RPBE predicts that a single Rh adatom on Ni(111) has a distance to the nearest Ni atom (at the easiest hop's saddle) of 2.33 Å, a height above the clean surface's outermost atom (at the easiest hop's saddle) of 1.84 Å, a Bader charge (at the easiest hop's saddle) of -0.13 e and a magnitude of its Hirshfeld spin moment (at the easiest hop's saddle) of 1.23 μB.
a collision-limit estimate on CCSD(T)//PBE0-D3(BJ) gives the gas-phase reaction SCl → S + Cl (remark: not checked against measurements) a log10 of an upper bound on the high-pressure rate constant in s⁻¹ (200 °C) of -14.5, a log10 of an upper bound on the high-pressure rate constant in s⁻¹ (300 °C) of -9.3 and a log10 of an upper bound on the high-pressure rate constant in s⁻¹ (400 °C) of -5.7.
transition-state theory on rev-vdW-DF2//r²SCAN+rVV10 (no better than guessing on published processes) gives the initial uptake of bis(ethylcyclopentadienyl)ruthenium after the inhibitor 3-hexyne (100 Pa; a full layer wherever it stays) on bare Mo(110) surface versus a methylated amorphous SiO2 surface used to model SiOCH, with 2.8 Si-CH3 and 1.4 OH per nm² (at 10 Pa precursor) (remark: this method missed its lab check on sticking probabilities; first steps on ideal surfaces, not a film's selectivity; one patch of a glass that a learned potential made; the limits are for a further step that takes 1 s or no time; the slab may have a lower form; this approach missed its lab check on selectivity; uptake on Mo(110) is rough; uptake on SiOCH may be too high) a lower limit of log10 of the uptake rate on Mo(110) over that on SiOCH (150 °C) of -1.0 and a upper limit of log10 of the uptake rate on Mo(110) over that on SiOCH (150 °C) of 1.9.
transition-state theory on optB88-vdW//r²SCAN+rVV10 (no better than guessing on published processes) gives the initial uptake of tricarbonyl(trimethylenemethane)ruthenium with no inhibitor on Si0.5Ge0.5(100)-(2×1), with one H on each dimer atom versus amorphous SiO2 with 4.1 OH per nm² (at 10 Pa precursor) (remark: r2SCAN+rVV10 missed its lab check on sticking probabilities; first steps on ideal surfaces, not a film's selectivity; one patch of a glass that a learned potential made; the limits are for a further step that takes 1 s or no time; the reference surface relaxed to a lower form; the slab has a lower form; this approach missed its lab check on selectivity; uptake on H-terminated SiGe is rough) a lower limit of log10 of the uptake rate on H-terminated SiGe over that on SiO2 (250 °C) of -9.1, a lower limit of log10 of the uptake rate on H-terminated SiGe over that on SiO2 (350 °C) of -7.5, a upper limit of log10 of the uptake rate on H-terminated SiGe over that on SiO2 (250 °C) of -6.9 and a upper limit of log10 of the uptake rate on H-terminated SiGe over that on SiO2 (350 °C) of -3.6.
r²SCAN-D4/SMD//B3LYP-D4 with 12 explicit outer waters predicts that the substitution of CHN4⁻ for H2O in aqueous [Fe(H2O)6]³⁺ to form [Fe(CH2N4)(OH)(H2O)4]²⁺ (ligand, in any protonation state: tetrazolate) (remark: the same calculation in ωB97M-V/SMD missed its lab check; the method's mean absolute error on like measurements is 1.9 log units) has a log10 of the binding constant at 25 °C of 2.9.
HISS gives a N interstitial defect in monoclinic HfO2 (total spin moment of 1 μB in the +2 charge state and 0 μB in the +1 charge state) (remark: the host also self-traps holes; such barriers missed their lab check, and real ones can be far lower) a classical capture barrier from the configuration-coordinate curves (hole capture at charge +1) of 0.08 eV and a Marcus capture barrier (hole capture at charge +1) of 0.04 eV.
RPBE//rev-vdW-DF2 gives breakdown of CH3NCH already adsorbed on Al/Sc-terminated Al3Sc(111) into CH3N* and CH* (remark: not checked against measurements) a reaction energy (each species adsorbed separately) of -0.42 eV.
a collision-limit estimate on ωB97M-V//PBE0-D3(BJ) with Lindemann falloff predicts that the gas-phase reaction SiI3OCH(CH3)2 → SiI2OCH(CH3)2 + I (remark: not checked against measurements) has a log10 of an upper bound on the rate constant in s⁻¹ (300 °C, in 100 Pa of N2) of -8.4.
LAK on r²SCAN geometries predicts that a Zn atom (bonded to 4 O; 2.47 Å from the defect) at interstitial H (charge +1; as a hydroxyl; nearest metals Zn at 2.4 Å, Zn at 2.4 Å, Zn at 2.5 Å, Ga at 2.6 Å and Ga at 2.7 Å) in amorphous GaZnO_x (Ga/Zn = 1/1) (remark: such values missed their lab check; a learned potential made the glass; includes a lasting rearrangement of the glass; the sign means little, as η is near 1) has a quadrupole coupling C_Q of ⁶⁷Zn of -17.4 MHz.
LDA predicts that Hf0.5Zr0.5O2, polar orthorhombic Pca21 structure, O sublattice 1.56% vacant with no charge compensation (film orientation (001), biaxial strain +2%, alloy model: one Hf16Zr16O63 SQS, domain state: single, tensor axes: 1 = long axis, 3 = P direction from the fluorite reference) (remark: not checked against measurements) has an elastic constant C11 of 328 GPa, an elastic constant C22 of 375 GPa, an elastic constant C33 of 328 GPa, an elastic constant C23 of 113 GPa, an elastic constant C13 of 98 GPa and an elastic constant C12 of 114 GPa.
LDA predicts that wurtzite-type GaN with calcium substituted on 8.33% and titanium on 8.33% of the cation sites ((0001) film, -2% epitaxial strain, one Ga40Ca4Ti4N48 SQS supercell) (remark: not checked against measurements) has a static permittivity perpendicular to c (at fixed strain) of 10.55 and a static permittivity along c (at fixed strain) of 13.18.
a collision-limit estimate on PBE0-D3(BJ) gives the gas-phase reaction W(tBu)Cl5 → WCl5 + tBu (remark: not checked against measurements; spin-orbit coupling is treated only roughly; at the collision or kT/h limit) a log10 of an upper bound on the high-pressure rate constant in s⁻¹ (200 °C) of 13.0.
r²SCAN+rVV10 gives Pca2₁ Hf0.5Zr0.5O2 with 18.8% Gd on cation sites, compensated by vacancies on 4.69% of O sites (zero external stress, one Hf13Zr13Gd6O61 SQS supercell, one domain, index 1 for the long axis and 3 for the polar axis, pointing along P relative to fluorite) (remark: the polar phase is strongly distorted; a more distorted form of the stress-free polar phase is lower) a clamped-ion piezoelectric constant e33 of 0.41 C/m², an internal-strain part of the piezoelectric constant e33 of -0.81 C/m² and a clamped-ion elastic constant C33 of 416 GPa.
rev-vdW-DF2 predicts that the reaction AlCpI* → AlI* + (Cp)* on Al-terminated Al3Ti(110) (remark: this method missed its lab check) has an activation barrier from the adsorbed reactant of 0.57 eV.
scalar-relativistic ωB97M-V gives a neutral H atom interacting with a neutral Mn atom in vacuum (ΔE = E_pair − ΣE_atom, lowest electronic state identified) (remark: not checked against measurements) an interaction energy (1.2 Å apart) of -0.023 eV and an interaction energy (1.3 Å apart) of -0.839 eV.
PBE0-D3(BJ)//ωB97X-D3(BJ) gives gaseous Co(SiCl3)(CO)2 (name: dicarbonyl(trichlorosilyl)cobalt) (remark: not checked against measurements) an anion vertical detachment energy of 3.35 eV.
ωB97X-D3(BJ) predicts that gaseous Fe(dmbd)⁺ (quartet, cation of: (2,3-dimethylbutadiene)iron) has a Hirshfeld charge on the Fe atom of 0.53 e, a Hirshfeld charge on the 2,3-dimethylbutadiene ligand of 0.47 e, a Hirshfeld spin population on the Fe atom of 3.01 and a Hirshfeld spin population on the 2,3-dimethylbutadiene ligand of -0.01.
r²SCAN+rVV10//rev-vdW-DF2 gives dissociation of adsorbed CH2NH into adsorbed CHNH and an adsorbed H atom on Ni-terminated δ-Ni2Si(100) (axes b < a < c) (remark: the same calculation in rev-vdW-DF2 missed its lab check) an activation barrier from the adsorbed reactant of 0.50 eV and an energy of the transition state relative to the gas-phase reactant of -1.31 eV.
r2SCAN predicts that an O atom (bonded to 3 Ga; 3.89 Å from the defect) at interstitial H (charge -1; as a hydroxyl; nearest metals Ga at 2.4 Å, Ga at 2.5 Å, Ga at 2.9 Å, In at 3.1 Å and Ga at 3.3 Å) in non-crystalline In–Ga–Zn oxide with [In]:[Ga]:[Zn] = 1:4:1 (remark: such values missed their lab check; a learned potential made the glass; metals trap two of the electrons, and in HSE06 such forms are almost never as stable as charge +1) has a quadrupole coupling C_Q of ¹⁷O of 5.81 MHz and a field-gradient asymmetry η of 0.80.
optB88-vdW//rev-vdW-DF2 gives cyclo[C(CHCH3)CHCHCHCH](ads) on Ir(111) (remark: the same calculation in rev-vdW-DF2 missed its lab check on binding energies) a harmonic free energy of adsorption at 10 Pa (200 °C) of -1.95 eV, a harmonic free energy of adsorption at 10 Pa (300 °C) of -1.63 eV and a harmonic free energy of adsorption at 10 Pa (400 °C) of -1.32 eV.
ωB97M-V//ωB97X-D3(BJ) gives the gas-phase dissociative electron attachment e⁻ + VO2Br → VO2⁻ + Br (remark: not checked against measurements; unsure, as CCSD(T) disagrees; the double hybrid and the other functionals disagree) a thermochemical threshold energy at 0 K of 1.45 eV.
RPBE on r²SCAN geometries gives Mo migration by the vacancy mechanism in CuAl2 in I4/mcm (on Al's site, paired with a vacancy of Al) (remark: the same calculation in r2SCAN missed its lab check) an activation energy of diffusion at a fixed vacancy concentration of 0.80 eV.
PBEsol on HSE06 geometries gives a complex of an O vacancy defect and a H interstitial defect in sinoite (Si2N2O) (charge state -2, total spin 1/2, approximate point group C1) a net spin on all the H atoms of 0.04 electrons, a net spin on all the N atoms of 0.26 electrons, a net spin on all the O atoms of 0.08 electrons and a net spin on all the Si atoms of 0.62 electrons.
r²SCAN on r²SCAN+rVV10 geometries gives a C atom (in C7H20NSi, which has no bond to the surface; bonded to 3 H and C; one of 2 alike) of reacted SiMe3(NEt2) (turned into C7H20NSi (with H from the slab, with no bond to the surface)) on Ru(0001) slab with H adatoms in threefold fcc sites at full monolayer coverage (adsorbate coverage of 0.99 per nm²) (remark: other products may be lower; the hole is probably overscreened in this small cell; a charge-transfer final state, so the main line may lie higher) a Bader charge of C (with the core hole, counting its charge) of -1.17 e and an adsorbate's gain of Bader electrons with the core hole (which overstates the charge transfer) of 0.47.